{"formula": "PdHf2O5", "sg": "P-1", "xc": "DFT (r2SCAN)", "density [g/cm3]": 9.55, "energy above the convex hull of competing phases [meV atom⁻¹]": 81, "cohesion energy [eV atom⁻¹]": 6.80}
{"formula": "Sn2MgBaSe6", "sg": "C2/c", "xc": "r2SCAN+rVV10", "density [g/cm3]": 4.95, "energy above the convex hull of competing phases [meV atom⁻¹]": 40, "cohesion energy [eV atom⁻¹]": 3.74}